First-principles data

formula	symmetry	case	method	remark	result
gaseous MnCp	-	name: (cyclopentadienyl)manganese	ωB97M-V//ωB97X-D3(BJ)	-	Mn 4s share of the extra electron's orbital in the relaxed anion 87 %; share of the extra electron's orbital in the relaxed anion that lies outside the free atoms' occupied shells 9 %; root-mean-square radius of the extra electron's orbital in the relaxed anion 2.3 Å
NiAl	Pm-3m, no. 221	free-standing (110) slab, 1.21 nm thick,, 6 atomic layers thick, top surface covered by an ordered chlorine overlayer at 8.6 atoms nm⁻², T = 300 K, current ∥ [1-10]	PBEsol on rescaled r2SCAN geometries	not checked against measurements; the adsorbed atoms are so close that they probably repel and overlap	ballistic conductance per width 10.7 G₀/nm; ballistic conductance per cross-sectional area 0.682 ×10¹⁵ S/m²; ratio to the bulk's ballistic conductance per area 0.662; ratio to the bulk's conductivity (at the same constant relaxation time) 0.473; ratio to the clean film's ballistic conductance (along the same crystal direction) 0.767
A15 Mo3Sn	Pm-3n	-	PBEsol + Boltzmann transport	the same calculation in r2SCAN missed its lab check	phonon-limited resistivity at 295 K 17.1 μΩ cm; phonon-limited resistivity at 373 K 22.1 μΩ cm; phonon-limited resistivity at 673 K 40.9 μΩ cm
amorphous Ta2O5 with 4.7×10¹⁴ OH/cm²	-	reaction Ru(tmm)(CO)3 → Ru(tmm)(CO)2* + CO (Ru(tmm)(CO)3 = tricarbonyl(trimethylenemethane)ruthenium) at a full inhibitor layer of butanethiol (bound by BuSH + OH* → C4H9S* + H2O; 3.1 per nm²), less one molecule per cell,, 1.27 nm² surface unit cell, gas-phase pressure of 10 Pa	transition-state theory on r2SCAN+rVV10	not checked against measurements; an unconfirmed saddle; one patch of a glass that a learned potential made; the slab has a lower form; with estimated vibrations	log10 of the net rate per site in s⁻¹, ignoring competing reactions (150 °C) -16.6; log10 of the net rate per site in s⁻¹, ignoring competing reactions (250 °C) -13.6; log10 of the net rate per site in s⁻¹, ignoring competing reactions (350 °C) -11.5
bare α-Al2O3(0001) slab	-	ordered monolayer of the phosphonic acid C6H6F9O3P (R-PO(OH)2 → RPO3H* + H*, R = 1H,1H,2H,2H-perfluorohexyl, H* on a surface anion), surface density 2.04 molecules per nm², 2 in each cell	optB88-vdW on rev-vdW-DF2 geometries	this kind of calculation missed its lab check; such changes were mostly too negative; protons moved, so the layer isn't quite the equation's product; includes a rearrangement of the surface	change in work function on coating (the step in the vacuum level, with no band bending) 0.30 eV
gas-phase dissociative ionization e⁻ + GaCl2(OSiMe3) → GaCl2 + OSiMe3⁺ (rearranged) + 2 e⁻	-	-	PBE0-D3(BJ)//ωB97X-D3(BJ)	not checked against measurements	thermochemical threshold energy at 0 K 10.29 eV
HfO2	Pca21, no. 29	F_O–H_i, ground-state structure at each charge state q	DFT-HSE06	not checked against measurements	relaxation volume (charge 0) 2.8 Å³; slope of the formation energy with tensile biaxial strain in the (001) plane (charge 0) -17 meV/%; slope of the formation energy with tensile strain under uniaxial stress along [100] (charge 0) 8 meV/%
Ruddlesden-Popper Sr3Ti2O7	-	(001) film at +1% biaxial strain, space group I4/mmm	r2SCAN+rVV10	not checked against measurements	effective coordination number of Ti 6; largest displacement of Ti from its ideal site 0.04 Å; largest displacement of O from its ideal site 0.05 Å
aqueous cleavage of the Si-N bond of Si(OPO(OH)2)(OH)2-NHSiH3 (a cluster model of nitride in phosphoric acid) by F⁻	-	extra explicit waters: 3, etchant: 1 M, mechanism: associative	LC-ωPBE-D3(BJ)/SMD//B3LYP-D4	this method missed its lab check	Gibbs energy of the product complex relative to the separated reactants (25 °C) -61.4 kJ/mol
cubic Laves phase LaRh2	-	r2SCAN-relaxed structure	DFT-HSE06	-	product ρλ of resistivity and mean free path (constant mean free path) 17.9 ×10⁻¹⁶ Ω m²
bcc W(110) / Pd3Si-terminated Fe2P-type Pd2Si(0001) junction	-	written bottom/top, 21:4 surface unit cells matched, mismatch strain up to 1.9%, each crystal twisted by 14° from the previous one (close-packed rows)	DFT-PBEsol	the same calculation in r2SCAN missed its lab check; an idealized interface	work of adhesion (between the lower W and the upper Pd2Si) 3.94 J/m²
clean Si(001)-(2×1)	-	reaction PH3(g) → PH2* + H* (dissociative adsorption) at facing atoms of two dimer rows (bare Si and bare Si), in-plane supercell area 2.36 nm²	transition-state theory on RPBE//r2SCAN+rVV10	r2SCAN+rVV10 missed its lab check on barriers; a state with two lone dangling bonds may have a lower, spin-polarized form	log10 of the rate constant of crossing the barrier in s⁻¹ (from the adsorbed state, 400 °C) 10.2; log10 of the rate constant of crossing the barrier in s⁻¹ (from the adsorbed state, 600 °C) 10.8; log10 of the rate constant of crossing the barrier in s⁻¹ (from the adsorbed state, 800 °C) 11.1; log10 of the rate constant of crossing the barrier in s⁻¹ (from the adsorbed state, 1000 °C) 11.4
cobalt–selenium neutral-atom pair in isolation	-	zero of energy at infinitely separated atoms, lowest electronic state obtained	scalar-relativistic r2SCAN	not checked against measurements	interaction energy (0.25 Å apart) 9478.6 eV; interaction energy (0.3 Å apart) 6224.2 eV; interaction energy (0.35 Å apart) 4189.5 eV; interaction energy (0.4 Å apart) 2837.4 eV; interaction energy (0.45 Å apart) 1992.4 eV; interaction energy (0.5 Å apart) 1448.5 eV
amorphous In-Ga-Zn oxide (In:Ga:Zn = 1:3:2)	-	O atom (bonded to 1 In, 2 Ga and 1 Zn; 3.68 Å from the defect) at interstitial H (charge +1; as a hydroxyl; nearest metals Ga at 2.3 Å, Zn at 2.7 Å, In at 2.7 Å, Ga at 2.9 Å and In at 2.9 Å)	DFT-r2SCAN	such values missed their lab check; a learned potential made the glass	quadrupole coupling C_Q of ¹⁷O -3.26 MHz; field-gradient asymmetry η 0.77
gaseous ZnCl(Me-amd)	-	name: chloro(N,N'-dimethylacetamidinato)zinc	binary-encounter-Bethe (BEB) theory on Hartree-Fock orbitals with an ωB97M-V threshold	not checked against measurements	peak total electron-impact ionization cross section 19.3 Å²; electron energy at the peak of the ionization cross section 80 eV
amorphous phase of In-Ga-Zn-O with 1:3:6 cation stoichiometry	-	O atom (bonded to 1 Ga and 2 Zn; 2.86 Å from the defect) at an O vacancy holding one H (charge +1; as H on metal; the missing O was bonded to 1 In and 2 Zn; nearest metals Zn at 1.9 Å, In at 2.1 Å, Zn at 2.4 Å, Zn at 3.0 Å and Zn at 3.0 Å)	LAK on r2SCAN geometries	such values missed their lab check; a learned potential made the glass	quadrupole coupling C_Q of ¹⁷O 4.44 MHz
[Ru(C5HF6O2)(H2O)4]²⁺ in aqueous solution	-	octahedral, doublet, ligand bound by 2 carbonyl O; ligand, in any protonation state: hexafluoroacetylacetonate	B3LYP-D4/C-PCM with no outer waters	-	bond length from Ru to the ligand's carbonyl O 1.986 Å; shortest bond length from Ru to water 2.030 Å; longest bond length from Ru to water 2.080 Å
orthorhombic antipolar HfO2 (space group No. 61, Pbca) containing calcium on 3.12% of its cation sites and charge-balancing oxygen vacancies on 1.56% of its O sites	-	on a (111) polar-phase template at -2% epitaxial strain, in its own energetically favored orientation, one Hf31CaO63 quasirandom configuration	DFT-r2SCAN	not checked against measurements	shortest edge of the pseudocubic cell 4.981 Å; middle edge of the pseudocubic cell 5.050 Å; longest edge of the pseudocubic cell 5.202 Å
clean GaN(10-10) surface	-	surface Ga atom (bonded to 3 N, and to Cl of the adsorbate; 0.1 Å below the adsorbate-free surface's top heavy atom; one of 2 alike) beside the adsorbed product of the step MoO2Cl2 → MoO2Cl* + Cl*, adsorbed at a surface density of 1.01 × 10¹⁴ per cm²	r2SCAN ΔSCF on r2SCAN+rVV10 geometries	its lab check passed, but had no case like this; its calibration, in a metal, may not carry over; the product may have lower forms	core-level Ga 2p3/2 binding energy (from the vacuum level of the adsorbate-free surface, calibrated to one measured line) 1121.85 eV
an isolated pair of neutral As and Tl atoms	-	lowest electronic state found, positive if the Tl end is positive	scalar-relativistic r2SCAN	-	dipole moment (0.8 Å apart) -0.72 D; dipole moment (0.9 Å apart) -1.35 D; dipole moment (1 Å apart) -0.49 D; dipole moment (1.1 Å apart) 0.20 D; dipole moment (1.2 Å apart) 0.68 D; dipole moment (1.3 Å apart) 1.05 D
gas-phase ion-pair formation e⁻ + MoCl(NCMe) → Mo(NCMe)⁺ (rearranged) + Cl⁻ + e⁻	-	NCMe: acetonitrile	r2SCAN-D4//ωB97X-D3(BJ)	not checked against measurements; a ground state's spin is unsure	thermochemical threshold energy at 0 K 6.75 eV
the gas-phase dissociative ionization e⁻ + SF2Cl → SFCl + F⁺ + 2 e⁻	-	-	ωB97M-V//ωB97X-D3(BJ)	not checked against measurements	thermochemical threshold energy at 0 K 19.53 eV
HCl + GeF3(OSiH3) → SiH3(OH) + GeF3Cl (in water)	-	undissociated solutes at 1 mol L⁻¹ in pure water, no explicit solvent molecules	r2SCAN-D4/SMD//B3LYP-D4	checked against only a few measurements	Gibbs energy of reaction at 25 °C -19.2 kJ/mol
bond scission of adsorbed CHCHO that gives CHCO* and H* on rhodium (211)	-	-	optB88-vdW//rev-vdW-DF2	the same calculation in rev-vdW-DF2 missed its lab check	activation barrier from the adsorbed reactant 0.97 eV